DFT results

## Ge3Si in P-4m2, In substituting for Si, 1 in 16
r2SCAN results
remark: doubtful
energy of substitution: 0.65 eV

## trigonal VMo₃N₄ in P3̄m1, point defect Ti_V, 1 in 4
PBE results
remark: doubtful: it includes the strain energy of another functional's geometry
energy of substitution: -1.01 eV

## AlB2-type TiB2 in P6/mmm, V substituting for Ti, 1 in 8
PBE results
remark: doubtful: it includes the strain energy of another functional's geometry
energy of substitution: 0.99 eV

## Al₄Te₂SeS, point defect As_S in a sheet, 1 in 4
SevenNet-0 (machine-learned potential) results
energy of substitution: 0.96 eV

## InAlO3 in R3c, Ge substituting for Al, 1 in 8
LDA results
remark: doubtful: it includes the strain energy of another functional's geometry
energy of substitution: 5.19 eV

## rhombohedral TaWMoN₃ in R3, point defect Pb_W, under +0.75% of biaxial strain in the (0001) plane, 1 in 4
PBEsol results
remark: doubtful: it includes the strain energy of another functional's geometry
energy of substitution: 4.00 eV

## trigonal YScAlN₃ in P3m1, point defect O_N (next to 3 Sc and 3 Y), 1 in 12
MACE-MPA-0+D3(BJ) (machine-learned potential) results
energy of substitution: -3.32 eV

## hexagonal ordered W₀.₈Mo₀.₂N in P6̄m2, point defect C_N (site 1 of 3), 1 in 20
r2SCAN results
remark: doubtful: the cells may differ in a second way, such as a distortion that only some of them made, so their differences needn't come from the stated change
energy of substitution: -0.55 eV